Simulation summary

| compound | space group | case | theory | result |
|---|---|---|---|---|
| ZrMoSi$_2$ | Pmm2, orthorhombic | constrained to the TiMoSi$_2$ lattice | GGA-PBE | mean density of states in a window of roughly ±0.2 eV centred on E$_F$ 0.417 states/eV per atom; average Fermi velocity 5.866 10⁵ m/s |
| Cu$_2$F$_3$ | R$\bar{3}$c, rhombohedral | - | WC | total magnetic moment per atom 0.20 μB/atom |